First-principles data

Compound; Symmetry; Theory; Result
Ca₇Co₆Fe₂O₂₄Sr; No. 38; r2SCAN+U; "minimum cobalt–oxygen bond distance d_min 1.80 Å; minimum iron–oxygen bond distance d_min 1.87 Å; minimum calcium–oxygen bond distance d_min 2.30 Å; minimum strontium–oxygen bond distance d_min 2.47 Å"
Cr₂Cs₃O₈Rb; No. 164; DFT-r2SCAN; "minimum chromium–oxygen bond distance d_min 1.62 Å; minimum rubidium–oxygen bond distance d_min 2.79 Å; minimum cesium–oxygen bond distance d_min 2.93 Å"
DyZn₅; No. 191; DFT-r2SCAN; "minimum Zn–Zn interatomic distance 2.56 Å; minimum dysprosium–zinc bond distance d_min 3.04 Å"
LiPaSc₂Se₆; No. 146; r2SCAN+rVV10; "minimum scandium–selenium bond distance d_min 2.66 Å; minimum lithium–selenium bond distance d_min 2.71 Å; minimum protactinium–selenium bond distance d_min 2.76 Å"
SrAu11Sn; C2/m; DFT-r2SCAN; "minimum gold–tin bond distance d_min 2.73 Å; minimum Au–Au interatomic distance 2.76 Å; minimum strontium–gold bond distance d_min 3.42 Å"
F₆FeK₃; No. 225; r2SCAN+U; "minimum iron–fluorine bond distance d_min 1.93 Å; minimum potassium–fluorine bond distance d_min 2.46 Å"
CaSb₂Te₄; No. 166; r2SCAN+rVV10; "minimum antimony–tellurium bond distance d_min 3.00 Å; minimum calcium–tellurium bond distance d_min 3.15 Å"
Co₂FeZn; No. 123; DFT-r2SCAN; "minimum cobalt–zinc bond distance d_min 2.47 Å; minimum iron–cobalt bond distance d_min 2.47 Å"
ZrRuIrGa; F-43m; DFT-r2SCAN; "minimum ruthenium–gallium bond distance d_min 2.72 Å; minimum zirconium–iridium bond distance d_min 2.72 Å; minimum zirconium–ruthenium bond distance d_min 2.72 Å"
Cl₅GeSrTl; No. 15; r2SCAN+rVV10; "minimum germanium–chlorine bond distance d_min 2.36 Å; minimum strontium–chlorine bond distance d_min 2.81 Å; minimum thallium–chlorine bond distance d_min 3.00 Å"
AsB₂Rh₅Sc₂; No. 127; DFT-r2SCAN; "minimum rhodium–boron bond distance d_min 2.21 Å; minimum scandium–boron bond distance d_min 2.61 Å; minimum rhodium–arsenic bond distance d_min 2.62 Å"
La₂Mg₃Ni₂Zn; No. 8; DFT-r2SCAN; "minimum lanthanum–nickel bond distance d_min 2.64 Å; minimum magnesium–nickel bond distance d_min 2.65 Å; minimum nickel–zinc bond distance d_min 2.65 Å"
PdRu₃Sc₄; No. 123; DFT-r2SCAN; "minimum scandium–ruthenium bond distance d_min 2.76 Å; minimum scandium–palladium bond distance d_min 2.81 Å"
C19H12CoN4O4; Cc; r2SCAN+rVV10; "minimum nitrogen–hydrogen bond distance d_min 1.03 Å; minimum carbon–hydrogen bond distance d_min 1.08 Å; minimum carbon–oxygen bond distance d_min 1.25 Å; minimum carbon–nitrogen bond distance d_min 1.33 Å; minimum C–C interatomic distance 1.38 Å; minimum cobalt–oxygen bond distance d_min 2.03 Å"
Cr₄Cu₃O₁₂; No. 204; r2SCAN+U; "minimum copper–oxygen bond distance d_min 1.85 Å; minimum chromium–oxygen bond distance d_min 1.91 Å"
As₂CdCsIn; No. 12; r2SCAN+rVV10; "minimum indium–arsenic bond distance d_min 2.64 Å; minimum cadmium–arsenic bond distance d_min 2.67 Å; minimum cesium–arsenic bond distance d_min 3.65 Å"